Calculated properties

When the (0001) surface of La2MoO6 (P-3c1) is calculated with DFT (r2SCAN), the surface energy σ is 0.5 J/m2.
We ran DFT-PBEsol on the (10-11) facet of ZrN (#194) and found that its surface energy σ is 1.9 J/m2.
When the (3-2-12) surface of GeSeS2 (R-3) is calculated with DFT (r2SCAN), the surface energy σ is 0.3 J/m2.
When the (210) surface of VNiGe (Pnma) (no spin) is calculated with DFT-PBEsol, the surface energy σ is 1.9 J/m2.
We ran DFT (r2SCAN) on the (01-12) facet of AgScO2 (#166) (remark: perhaps lowered by a distortion) and found that its surface energy σ is 0.7 J/m2.
When the (10-10) facet of Nb2Mn3Be (#194) is calculated with DFT (r2SCAN), the surface energy σ is 2.4 J/m2.
When the (101) facet of Ba4Mn2Hf2O11 (#131) is calculated with DFT (r2SCAN) (remark: may be polar), the surface energy σ is 1.2 J/m2.
We ran DFT (r2SCAN) on the (10-11) facet of Nb3VBe4B4 (#187) and found that its surface energy σ is 3.6 J/m2.
When the (101) facet of La2O3 (#62) is calculated with DFT (r2SCAN), the surface energy σ is 0.9 J/m2.
We ran DFT (r2SCAN) on the (110) facet of Ti7WCo16Si8 (#225) and found that its surface energy σ is 2.4 J/m2.
We ran DFT (r2SCAN) on the (110) facet of Mn4Si2B (#139) and found that its surface energy σ is 1.5 J/m2.
We ran DFT (r2SCAN) on the (100) facet of Li15Mn4O(PO4)3P4 (#111) (remark: perhaps lowered by a distortion) and found that its surface energy σ is 1.4 J/m2.
We ran DFT (r2SCAN) on the (0001) facet of Pd6S (#163) and found that its surface energy σ is 1.2 J/m2.
When the (101) surface of Lu2Ta3ReRu8OsSn5 (I-4m2) is calculated with DFT (r2SCAN), the surface energy σ is 2.2 J/m2.
We ran r2SCAN+rVV10 on the (100) facet of Mn2GeVTe2 (#63) and found that its surface energy σ is 0.4 J/m2.
When the (11-23) facet of RbLiHfTeO6 (#146) is calculated with r2SCAN+rVV10, the surface energy σ is 1.2 J/m2.
When the (310) surface of MnAl3N4 (Pm) is calculated with DFT (r2SCAN), the surface energy σ is 2.2 J/m2.
We ran DFT (r2SCAN) on the (110) facet of AlVO4 (#13) and found that its surface energy σ is 1.0 J/m2.
We ran DFT (r2SCAN) on the (01-11) facet of MgZnScAlS5 (#156) and found that its surface energy σ is 0.5 J/m2.
When the (110) surface of Pb3Ni3O11 (Pn-3) (no spin) is calculated with DFT (r2SCAN), the surface energy σ is 1.0 J/m2.
We ran r2SCAN+U+rVV10 on the (11-20) facet of FeMoCl6 (#162) and found that its surface energy σ is 0.1 J/m2.
When the (001) facet of Na4CdO3 (#14) is calculated with r2SCAN+rVV10, the surface energy σ is 0.7 J/m2.
When the (10-12) facet of NaHgAs (#189) is calculated with r2SCAN+rVV10, the surface energy σ is 0.5 J/m2.
When the (001) facet of Cs2NiAs2 (#51) (no spin) is calculated with DFT (r2SCAN), the surface energy σ is 0.1 J/m2.